Calculated properties

r2SCAN gives Ba2SrZn3 (P4/mmm) an ε_2^inter(0.5 eV) of 46, an ε_2^inter(0.75 eV) of 38, an ε_2^inter(1 eV) of 28, an ε_2^inter(1.25 eV) of 17, an ε_2^inter(1.5 eV) of 10 and an ε_2^inter(2 eV) of 11. r2SCAN predicts that NbPt9Ga2 (P4/mmm) has an ε_2^inter(0.5 eV) of 23, an ε_2^inter(0.75 eV) of 30, an ε_2^inter(1 eV) of 35, an ε_2^inter(1.25 eV) of 40, an ε_2^inter(1.5 eV) of 36 and an ε_2^inter(2 eV) of 37. r2SCAN gives CoNi5 (P-6m2) an ε_2^inter(3 eV) of 12 and an ε_2^inter(5 eV) of 4.0. r2SCAN gives Mg8Pd2Sn (C2/m) an ε_2^inter(3 eV) of 5.6 and an ε_2^inter(5 eV) of 2.5. r2SCAN gives Sr4InAl3 (Pmm2) an ε_2^inter(3 eV) of 6.3 and an ε_2^inter(5 eV) of 4.5. r2SCAN predicts that Sr2AuGa (P21/m) has an ε_2^inter(0.5 eV) of 61, an ε_2^inter(0.75 eV) of 53, an ε_2^inter(1 eV) of 22, an ε_2^inter(1.25 eV) of 14, an ε_2^inter(1.5 eV) of 12 and an ε_2^inter(2 eV) of 8.2. r2SCAN predicts that Ca6In5Sn (Cmmm) has an ε_2^inter(3 eV) of 8.8 and an ε_2^inter(5 eV) of 5.3. r2SCAN gives Ir2PtB2 (I4/mmm) an ε_2^inter(0.5 eV) of 49, an ε_2^inter(0.75 eV) of 36, an ε_2^inter(1 eV) of 36, an ε_2^inter(1.25 eV) of 32, an ε_2^inter(1.5 eV) of 26 and an ε_2^inter(2 eV) of 21. r2SCAN predicts that HfAgZn (P4/nmm) has an ε_2^inter(0.5 eV) of 29, an ε_2^inter(0.75 eV) of 31, an ε_2^inter(1 eV) of 39, an ε_2^inter(1.25 eV) of 39, an ε_2^inter(1.5 eV) of 30 and an ε_2^inter(2 eV) of 22. r2SCAN predicts that MgPd2Zn5 (Pbam) has an ε_2^inter(3 eV) of 8.4 and an ε_2^inter(5 eV) of 5.7. r2SCAN gives NiCu (P-3m1) an ε_2^inter(0.5 eV) of 107, an ε_2^inter(0.75 eV) of 64, an ε_2^inter(1 eV) of 38, an ε_2^inter(1.25 eV) of 31, an ε_2^inter(1.5 eV) of 24 and an ε_2^inter(2 eV) of 20. r2SCAN gives HfCu6Zn6 (Immm) an ε_2^inter(0.5 eV) of 151, an ε_2^inter(0.75 eV) of 97, an ε_2^inter(1 eV) of 52, an ε_2^inter(1.25 eV) of 31, an ε_2^inter(1.5 eV) of 22 and an ε_2^inter(2 eV) of 14. r2SCAN predicts that CaMg2CuAu4 (R-3m) has an ε_2^inter(0.5 eV) of 67, an ε_2^inter(0.75 eV) of 50, an ε_2^inter(1 eV) of 55, an ε_2^inter(1.25 eV) of 41, an ε_2^inter(1.5 eV) of 23 and an ε_2^inter(2 eV) of 13. r2SCAN predicts that SrCa3Ag4 (P4/mmm) has an ε_2^inter(3 eV) of 4.5 and an ε_2^inter(5 eV) of 2.8. r2SCAN predicts that Ca2NiPd3As4 (P-4m2) has an ε_2^inter(0.5 eV) of 97, an ε_2^inter(0.75 eV) of 45, an ε_2^inter(1 eV) of 32, an ε_2^inter(1.25 eV) of 30, an ε_2^inter(1.5 eV) of 15 and an ε_2^inter(2 eV) of 7.8. r2SCAN gives CrRuRh2 (I4/mmm) an ε_2^inter(3 eV) of 25 and an ε_2^inter(5 eV) of 5.9.